DFT results

crystal	symmetry	case	method	remark	result
K2 Mn5 Na6 O10	#8	-	DFT-r2SCAN	-	largest atomic spin magnetic moment 3.410 μB
Fe2 Ga1 Mg3	#227	-	DFT-PBE	-	largest atomic spin magnetic moment 2.310 μB
F7 Ga1 Li2 Mn1	#74	-	PBE+U	-	largest atomic spin magnetic moment 4.670 μB
NiV3O6F2	Amm2	-	DFT-r2SCAN	-	largest atomic spin magnetic moment 1.640 μB
Cr1 F6 Nb1	#139	+1.5% isotropic strain within the (001) plane	DFT-PBE	-	largest atomic spin magnetic moment 3.651 μB; total energy per atom referenced to zero strain 4.700 meV atom⁻¹; avg. in-plane stress (+ = tension) 3.179 GPa
Bi2 Fe1 O6 Sc1	#146	-	HSEsol	not the ground state	largest atomic spin magnetic moment 3.971 μB
LiMnSn2F11	C2/m	-	PBE+U	-	largest atomic spin magnetic moment 4.670 μB
Mn2 O6 Ti1 Zr1	#146	+0.75% isotropic strain within the (0001) plane	revPBE	-	largest atomic spin magnetic moment 4.223 μB